Simulation summary

DD-RSH-CAM run on YAlN2 [P3m1, #156], +1.5% [1-100] uniaxial strain finished: calculated band gap Eg = 3.12 eV
HSE06 run on ordered Cd0.25Zn0.75S0.5Se0.5 [R3m, #160] finished: average volume per atom = 22.9 Å³/atom
PBEsol run on LaAu4In [F-43m, #216], in the LaCu4In lattice finished: lowest Γ-point phonon frequency excluding acoustic modes (imaginary reported as negative) = -49.74 cm^-1
r2SCAN run on KAg2Sb [Fm-3m, #225], in the KNa2Sb lattice finished: electronic density of states near the Fermi level (within about 0.2 eV) = 0.139 states/eV per atom
PBEsol+D3(BJ) run on CNH6F [R3m, #160], +1.5% biaxial strain parallel to (0001), zero out-of-plane strain (remark: without LO-TO splitting) finished: maximum zone-center phonon frequency (no LO-TO splitting) = 3013 cm^-1
r2SCAN+D3(BJ)+SOC run on Hf2RuCu [Fm-3m, #225] finished: electronic density of states near the Fermi level (within about 0.2 eV) = 0.640 states/eV per atom, mean magnitude of the group velocity on the Fermi surface = 3.747 10⁵ m/s
PET-OMAD-S (machine-learned potential) run on ordered Sc0.5Al0.5N [P4/nmm, #129] finished: lowest Γ-point phonon frequency excluding acoustic modes (imaginary reported as negative) = 166.1 cm^-1
HSE06 run on Ge4S5O3 [P1, #1] finished: electron effective mass m* = 0.51 m₀
PBEsol run on Ti6P [P-31m, #162] finished: average volume per atom = 17.1 Å³/atom
r2SCAN run on TiIrAgAl6 [P4mm, #99] finished: average volume per atom = 18.4 Å³/atom
HSE06 run on zincblende BeSe [F-43m, #216], +1.5% biaxial strain parallel to (001) finished: calculated band gap Eg = 3.35 eV; vs measured: unstrained BeSe (F-43m): band gap 4.2 eV
PET-OMAD-S (machine-learned potential) run on Al4NP3 [Amm2, #38] finished: B0 = 95 GPa
r2SCAN+SOC run on ordered Sr2.5Ca0.5Ag2In [C2/m, #12] finished: electronic density of states near the Fermi level (within about 0.4 eV) = 0.580 states/eV per atom
r2SCAN run on TiPdCuAu [I-4m2, #119] finished: total magnetic moment per atom = 0.16 μ_B/atom
PBEsol+SOC run on RbPbIrH6 [P3m1] (remark: doubtful: it includes the strain energy of another functional's geometry) finished: heat of formation = -0.16 eV/atom
r2SCAN run on Nb2W [C2/m, #12] finished: average volume per atom = 17.2 Å³/atom